DFT results

r2SCAN meta-GGA predicts that ordered Ga0.5Al0.5N (space group I-42d) has a lattice constant a of 4.434 Å, a lattice constant c of 8.877 Å, a density of 4.747 g/cm³, a mean distance to the nearest neighbour of 1.904 Å, a shortest distance from Al to its first shell of neighbours of 1.887 Å and a longest distance from Al to its first shell of neighbours of 1.887 Å.
r2SCAN meta-GGA gives TaNbAs4 (space group Cm) (+3% uniaxial strain along [001]) a lattice constant a of 9.393 Å, a lattice constant b of 3.401 Å, a lattice constant c of 8.053 Å, a density of 8.597 g/cm³, a mean distance to the nearest neighbour of 2.608 Å and a shortest distance from Ta to its first shell of neighbours of 2.672 Å.